Calculated properties

r2SCAN run on CaZnGe in P31m, neutral Zn vacancy, 27-atom cell finished: density of states within about 0.4 eV of the Fermi level = 0.282 states/eV per atom